Computed values

r2SCAN+rVV10 predicts that SiCl3 adsorbed on α-cristobalite SiO2(101) with 4.9 single silanols per nm² (coverage 0.61 per nm², intact) (remark: this method missed its lab check) has an adsorption energy (negative if bound) of -0.48 eV.
ωB97X-D3(BJ) gives gaseous FeF2(CO)4 (name: tetracarbonyldifluoroiron) (remark: a ground state's spin is unsure) a Hirshfeld charge on the Fe atom of 0.08 e, a Hirshfeld charge on each F atom of -0.32 e, a least positive Hirshfeld charge on one carbonyl ligand of 0.11 e and a most positive Hirshfeld charge on one carbonyl ligand of 0.16 e.
ωB97M-V//ωB97X-D3(BJ) gives the gas-phase dissociative ionization e⁻ + WEtCl5 → WEtCl4 + Cl⁺ + 2 e⁻ (remark: not checked against measurements) a thermochemical threshold energy at 0 K of 14.74 eV.
DD-PBE0 on HSE06 geometries predicts that the In-B pair (InSi–BSi) in diamond cubic Si (No. 227) (charge -1, spin 1/2, about C3v symmetry, nucleus: Si with 4 Si at 2.36 to 2.39 Å, 3.54 Å from the atom with the most spin, mean of 3 alike) has a net spin on the atom (in its Voronoi cell) of 0.044 electrons.
DFT-r2SCAN predicts that Bi-substituted polar orthorhombic Hf0.5Zr0.5O2 with Bi on 18.8% of cation sites and 4.69% of the O sites vacant to compensate it (stress-free, one SQS (Hf13Zr13Bi6O61), homogeneous switching, polar layers become spacers and spacers become polar) (remark: not checked against measurements; includes an atom's hop to another site) has a switching barrier of 47.8 meV per formula unit, an energy of the reversed state relative to the start, with the dopants left in place of 40.0 meV per formula unit and a spontaneous polarization (half the charge switched along c) of 37.1 μC/cm².
rev-vdW-DF2 gives Ru in place of one Ir atom in the top plane of the Ir(100) surface (remark: the real surface reconstructs, unlike this one) a height of Ru above the clean surface's top atoms of 0.00 Å, a displacement of Ru from the lattice site of 0.01 Å, a distance from Ru to the nearest Ir of 2.63 Å, a Bader charge of Ru of 0.26 e and a largest displacement of a host atom of 0.02 Å.
scalar-relativistic r2SCAN predicts that an isolated pair of neutral Na and Os atoms (lowest electronic state found, spin-unrestricted) has a net number of unpaired spins (0.25 Å apart) of 1, a net number of unpaired spins (0.3 Å apart) of 1, a net number of unpaired spins (0.35 Å apart) of 1, a net number of unpaired spins (0.4 Å apart) of 1, a net number of unpaired spins (0.45 Å apart) of 1 and a net number of unpaired spins (0.5 Å apart) of 1.
DFT-HSE06 predicts that interstitial Si in BN (F-43m) (remark: a lower state may be missing; this method missed its lab check) has a highest stable charge of 4 e.